{"compound": "CrMo₄W₅", "space_group": "P4/mmm", "method": "r²SCAN", "theoretical band gap [eV]": 0.00}
{"compound": "Tl2PtS2", "space_group": "Pbam", "method": "r²SCAN", "energy offset between the first and second valence bands [eV]": 0.89}
{"compound": "Al₃Fe₂Y", "space_group": "Cmcm", "method": "r²SCAN", "d_NN(Fe–Al) [Å]": 2.44, "d_NN(Y–Al) [Å]": 3.07}
{"compound": "Sr2CoHfO6", "space_group": "P4/mmm", "method": "r²SCAN+U", "shear modulus of elasticity [GPa]": 99.3, "E-modulus [GPa]": 248, "Poisson ratio": 0.25, "volumetric mass density [g cm⁻³]": 6.64, "bulk modulus of elasticity [GPa]": 165, "universal elastic anisotropy index": 0.14}
{"compound": "Sc3ZrO", "space_group": "P4/mmm", "method": "r²SCAN", "second-order elastic constant C11 [GPa]": 92.9, "second-order elastic constant C12 [GPa]": 70.9, "second-order elastic constant C13 [GPa]": 80.6, "second-order elastic constant C33 [GPa]": 139, "second-order elastic constant C44 [GPa]": 70.3, "second-order elastic constant C66 [GPa]": 68.8}
{"compound": "Li3Tb2YS6", "space_group": "C2/m", "method": "HSE06", "remark": "4f levels left out", "theoretical minimum direct band gap [eV]": 3.34}
{"compound": "C10H8AgN3O2", "space_group": "P2/c", "method": "r²SCAN+rVV10", "electron effective mass [m_e]": 3.70}
{"compound": "In6IBr5", "space_group": "C2/m", "method": "r²SCAN+SOC", "energy separation of the spin-split valence bands [meV]": 0.00, "spin-splitting coefficient α_VB [eV Å]": 0.00, "SOC-induced conduction-band spin splitting [meV]": 0.00, "spin-splitting parameter α of the conduction band [eV Å]": 0.00}
{"compound": "AuIn₂Sr", "space_group": "Cmcm", "method": "r²SCAN", "second-order elastic constant C44 [GPa]": 26.6, "second-order elastic constant C55 [GPa]": 48.9, "second-order elastic constant C66 [GPa]": 22.9}
{"compound": "Al₂BaPdPt", "space_group": "P4/nmm", "method": "r²SCAN", "Bader volume averaged over Ba sites [Å^3]": 24.2, "Bader volume averaged over Pd sites [Å^3]": 26.1, "Bader volume averaged over Pt sites [Å^3]": 35.8, "Bader volume averaged over Al sites [Å^3]": 9.7}
{"compound": "Tl2PbMgO6", "space_group": "R3", "method": "r²SCAN+SOC", "r2SCAN gap with SOC [eV]": 0.47}
{"compound": "CaMn2Si2", "space_group": "I4/mmm", "method": "r²SCAN", "mean net atomic charge of Ca from Bader analysis [e]": 1.39, "mean net atomic charge of Mn from Bader analysis [e]": 0.37, "mean net atomic charge of Si from Bader analysis [e]": -1.07}
{"compound": "Ir2CuAl8", "space_group": "Immm", "system": "193Ir Mössbauer spectrum", "method": "r²SCAN", "isomeric shift of iridium referred to Ir metal [mm/s]": 0.34}
{"compound": "B₂Ti₂V", "space_group": "P4/mbm", "method": "r²SCAN", "Ti 3d orbital occupancy per atom": 2.9, "occupied Ti 3d band centre relative to E_F [eV]": -2.02, "V 3d orbital occupancy per atom": 3.8, "occupied V 3d band centre relative to E_F [eV]": -1.80, "B 2p orbital occupancy per atom": 2.7, "occupied B 2p band centre relative to E_F [eV]": -3.02}
{"compound": "CdI₄KRb", "space_group": "P2₁/m", "method": "r²SCAN+rVV10", "Bader volume averaged over Rb sites [Å^3]": 30.8, "Bader volume averaged over K sites [Å^3]": 23.5, "Bader volume averaged over Cd sites [Å^3]": 22.3, "Bader volume averaged over I sites [Å^3]": 56.5}
{"compound": "Ni₂Rb₂Te₄U", "space_group": "P1̄", "method": "r²SCAN+rVV10", "net spin moment [μB per atom]": 0.00}
{"compound": "La₂N₆NpTa", "space_group": "P2₁/c", "method": "r²SCAN", "d_NN(Ta–N) [Å]": 2.08, "d_NN(Np–N) [Å]": 2.10, "d_NN(La–N) [Å]": 2.50}
{"compound": "Ca₂Cu₃Ga₄", "space_group": "Fmmm", "method": "r²SCAN", "unscreened Drude plasma frequency ħω_p [eV]": 5.34, "minimum Drude plasma frequency over polarization directions [eV]": 5.21, "lowest plasmon excitation energy [eV]": 12.97, "LSPR quality factor −ε′/ε″ (λ = 633 nm)": 0.92, "absorptance averaged over the solar spectrum in the opaque limit [%]": 29, "T_vis of a 10 nm film [%]": 26}
{"compound": "Ag₄Ga₄Mg₅", "space_group": "I4/m", "method": "r²SCAN", "plasma energy ħω_p [eV]": 5.92, "root-mean-square Fermi velocity [×10⁵ m/s]": 8.86, "ρ_0 × λ [×10⁻¹⁶ Ω m²]": 13.3, "ω_p,min [eV]": 5.44, "maximum plasma energy ħω_p [eV]": 6.79, "product of resistivity and electron mean free path along the most favourable axis [×10⁻¹⁶ Ω m²]": 10.6}
{"compound": "B₄Rh₄Sm", "space_group": "P4₂/nmc", "method": "r²SCAN", "remark": "metallic, and in good metals electrons carry most of the heat", "Pugh's ratio B/G": 2.33, "speed of sound (longitudinal) [km s⁻¹]": 6.31, "speed of sound (transverse waves) [km s⁻¹]": 3.30, "mean sound speed [km s⁻¹]": 3.69, "θ_Debye [K]": 483, "minimum lattice thermal conductivity [W m⁻¹ K⁻¹]": 1.4}
{"compound": "Ac3N3Br", "space_group": "R-3", "method": "r²SCAN+rVV10", "μ_0M [T]": 0.010, "spin polarisation P(E_F) [%]": -6}
{"compound": "Al₂Cs₂O₉P₂", "space_group": "P1̄", "method": "r²SCAN shifted to the HSE06 gap", "long-wavelength refractive index": 1.55, "high-frequency relative permittivity": 2.41, "589 nm refractive index": 1.56, "birefringence Δn at long wavelengths": 0.015, "birefringence value (Δn) at λ = 589 nm": 0.016, "V_d": 77}
{"compound": "BaCuRh₂", "space_group": "R3m", "method": "r²SCAN", "net spin moment [μB per atom]": 0.00}
{"compound": "F₆Mn₂Zn", "space_group": "Pnnm", "method": "r²SCAN+U", "second-order elastic constant C11 [GPa]": 47.9, "second-order elastic constant C12 [GPa]": 44.9, "second-order elastic constant C13 [GPa]": 52.5, "second-order elastic constant C22 [GPa]": 133, "second-order elastic constant C23 [GPa]": 56.8, "second-order elastic constant C33 [GPa]": 109}